Simulation summary

compound  symmetry  system  functional  remark  result
L10 PtFe  P4/mmm  -  AM05  not the ground state  computed bandgap 0.00 eV
SbO2IF8  P21/c, no. 14  at 8 GPa  DD-PBE0  -  computed minimum vertical band gap 6.926 eV
BNH5I  Cmc21  -  HSE06+BSE  -  Eb (lowest direct exciton) 1.380 eV; spectral position of the lowest-energy bright exciton 4.524 eV; energy at which optical absorption first reaches 10 per micrometre 4.709 eV; optical reflectivity at a wavelength of 589 nm 9.993 %; 589 nm refractive index 1.925
Y3As2  R-3m, no. 166  -  HSE06  -  computed bandgap 0.00 eV
ordered In0.5Al1.5NAs  Cmm2, no. 35  on the lattice of InGa3N2As2  r2SCAN  -  computed bandgap 0.00 eV
In8NAs4Sb3  R3m, no. 160  -  vdW-DF3-opt2  doubtful: it includes the strain energy of another functional's geometry  formation enthalpy 0.00 eV/atom
Al2B3N5  I-4m2, no. 119  -  HSE06  -  computed minimum vertical band gap 4.658 eV
AlB4N5  I-4  -  r2SCAN  -  GH 280.9 GPa; aggregate Young's modulus Y (VRH) 659.9 GPa; elastic constant C11 669.5 GPa; elastic constant C12 141.8 GPa; elastic constant C13 195.7 GPa